Calculations on TaW5Mo2 (space group Pbam) with DFT-r2SCAN yield a quadrupole coupling size (Mo) of 0.362 MHz and a highest NQR line (Mo) of 0.103 MHz.